Calculated properties

1. (V_As + N) near the interface of cation-terminated In0.5Ga0.5As(001) with overlying Al2O3, interface 1 (cation-terminated upper (001) face of In0.5Ga0.5As under Al2O3), 2.0 Å into In0.5Ga0.5As: HISS (remark: one site in one model; includes a wider rearrangement of the stack; not checked against measurements) passivation reaction energy (negative if exothermic) exchanging atoms with N2 molecules (Fermi level at mid-gap of In0.5Ga0.5As) -0.14 eV, passivation reaction energy (negative if exothermic) from NH3, releasing 3/2 H2 (Fermi level at mid-gap of In0.5Ga0.5As) 1.09 eV